At the r²SCAN level, the Fe_{Nb} defect in niobium subcarbide (P-3m1) (1 in every 18 substituted) shows a ΔE_sub of 2.52 eV.